We ran HSE06 on tetragonal TiMoHfO9 (P4mm, #99) (on the lattice of TiMoIrO9) (remark: doubtful: it relaxed to a cell whose proportions differ from the given one's by over 8%) and found that its electronic density of states near the Fermi level (within about 0.4 eV) is 0.067 states/eV per atom, its spin polarization P close to the Fermi level is -94.39 % and its maximum site-projected spin moment is 1.700 μ_B.

We ran GAM on Hf5ZrMnCd5 (Imm2) and found that its electronic density of states near the Fermi level (within about 0.4 eV) is 0.589 states/eV per atom.

We ran TM on tetragonal Sr3HfFe2O9 (P4/mmm, #123) and found that its electronic density of states near the Fermi level (within about 0.4 eV) is 0.221 states/eV per atom, its spin polarization P close to the Fermi level is -30.72 % and its maximum site-projected spin moment is 2.971 μ_B.

We ran r2SCAN on trigonal AlBNSb (P3m1, #156) (at 4 GPa) and found that its electronic density of states near the Fermi level (within about 0.4 eV) is 0.143 states/eV per atom.

We ran LDA on HfCo6Ge6 (P6/mmm) and found that its electronic density of states near the Fermi level (within about 0.4 eV) is 0.718 states/eV per atom.

We ran r2SCAN on Mn4FeRu3Ni4Ga4 (P-43m) and found that its electronic density of states near the Fermi level (within about 0.4 eV) is 0.515 states/eV per atom, its spin polarization P close to the Fermi level is 62.24 % and its maximum site-projected spin moment is 3.429 μ_B.

When hexagonal VNiSb (P6_3/mmc, #194) is calculated with HSE06, the electronic density of states near the Fermi level (within about 0.4 eV) is 0.382 states/eV per atom, the spin polarization P close to the Fermi level is -25.48 % and the maximum site-projected spin moment is 1.713 μ_B.

When orthorhombic Sr3Au6Zn3AlGa2 (F222, #22) (-0.5% biaxial strain in the (010) plane) is calculated with PBEsol, the electronic density of states near the Fermi level (within about 0.4 eV) is 0.456 states/eV per atom, the strain energy is 0.158 meV/atom and the mean in-plane normal stress in the tension-positive convention is -0.234 GPa.

When orthorhombic Sr2PdPt5Al4 (Cmmm, #65) is calculated with LDA (remark: doubtful), the electronic density of states near the Fermi level (within about 0.4 eV) is 0.260 states/eV per atom.

When monoclinic La6Bi3PTe2 (C2/m, #12) is calculated with MS-PBEl, the electronic density of states near the Fermi level (within about 0.4 eV) is 0.365 states/eV per atom.

We ran HISS on monoclinic ordered LaZnAl0.75In0.25 (Pm, #6) (-1.5% uniaxial strain along [100]) and found that its electronic density of states near the Fermi level (within about 0.4 eV) is 0.411 states/eV per atom, its strain energy is 1.622 meV/atom and its uniaxial stress (tension positive) is -1.492 GPa.

We ran vdW-DF on tetragonal Fe3N2 (I4/mmm, #139) (spins alternating (110) planes) and found that its electronic density of states near the Fermi level (within about 0.4 eV) is 1.012 states/eV per atom and its maximum site-projected spin moment is 2.556 μ_B.

We ran MS-PBEl on monoclinic HfTa2W8 (C2/m, #12) and found that its electronic density of states near the Fermi level (within about 0.4 eV) is 0.511 states/eV per atom.

When tetragonal Fe8GaC4 (I4/m, #87) is calculated with PBEsol, the electronic density of states near the Fermi level (within about 0.4 eV) is 0.955 states/eV per atom, the spin polarization P close to the Fermi level is -48.65 % and the maximum site-projected spin moment is 1.381 μ_B.

We ran PBEsol+SOC on monoclinic CuP2VS6 (P2/c, #13) (remark: not the ground state) and found that its electronic density of states near the Fermi level (within about 0.4 eV) is 0.564 states/eV per atom, its maximum site-projected spin moment is 1.812 μ_B and its magnitude of the largest atomic orbital magnetic moment is 0.026 μ_B.

We ran revTPSS on orthorhombic CrWB8 (Pmn2_1, #31) (at 8 GPa) and found that its electronic density of states near the Fermi level (within about 0.4 eV) is 0.110 states/eV per atom.

We ran rev-vdW-DF2 on trigonal BiNb2Te3 (P-3m1, #164) (on the lattice of BiSb2Te3) (remark: doubtful: a control may not isolate what it is meant to, or may not be quite as described) and found that its electronic density of states near the Fermi level (within about 0.4 eV) is 0.574 states/eV per atom.

We ran WC on monoclinic Ag3Au3In2 (C2, #5) (remark: doubtful) and found that its electronic density of states near the Fermi level (within about 0.4 eV) is 0.317 states/eV per atom.

We ran HSE06 on trigonal BaLaP2O8 (P-3m1, #164) (on the lattice of BaScP2O8) and found that its electronic density of states near the Fermi level (within about 0.4 eV) is 0.597 states/eV per atom.

We ran PBEsol on tetragonal FeGa4Al (I4/mcm, #140) (+3% uniaxial strain along [110], other dimensions held) and found that its electronic density of states near the Fermi level (within about 0.4 eV) is 0.595 states/eV per atom, its spin polarization P close to the Fermi level is -20.30 %, its maximum site-projected spin moment is 0.636 μ_B, its strain energy is 5.595 meV/atom and its uniaxial stress (tension positive) is 4.116 GPa.

When trigonal TiSnNbS6 (P-31c, #163) is calculated with r²SCAN+rVV10, the electronic density of states near the Fermi level (within about 0.4 eV) is 0.252 states/eV per atom.

When monoclinic BaPdGa (P2_1/c, #14) (on the lattice of CaPdGa) is calculated with rev-vdW-DF2, the electronic density of states near the Fermi level (within about 0.4 eV) is 0.528 states/eV per atom.

When trigonal Ba3ScCa2O9 (P-3m1, #164) is calculated with PBEsol, the electronic density of states near the Fermi level (within about 0.4 eV) is 1.258 states/eV per atom.

We ran r2SCAN on trigonal RaSr2Hg6As6 (P-31m, #162) (remark: doubtful) and found that its electronic density of states near the Fermi level (within about 0.4 eV) is 0.091 states/eV per atom.